DFT results

Task: estimate the PBE0-D3(BJ) result for the gas-phase reaction Ru(CO)4(N2) → Ru(CO)3(N2) + CO.
Answer: R(Ru-C_LG) in the reactant, LG = leaving group 1.948 Å, total Wiberg-Mayer bond index to the leaving ligand 0.78, reciprocal of the compliance constant of the bond that breaks 217 N/m, sum of Bader atomic charges over the leaving ligand in the reactant -0.18 e and electronic dissociation energy to unrelaxed fragments 175 kJ/mol

Q: What does PBE0-D3(BJ) give for the gas-phase reaction Ru(CO)4(OH2) → Ru(CO)3(OH2) + CO?
A: The R(Ru-C_LG) in the reactant, LG = leaving group is 1.946 Å, the total Wiberg-Mayer bond index to the leaving ligand is 0.80, the reciprocal of the compliance constant of the bond that breaks is 206 N/m, the sum of Bader atomic charges over the leaving ligand in the reactant is -0.22 e and the electronic dissociation energy to unrelaxed fragments is 173 kJ/mol.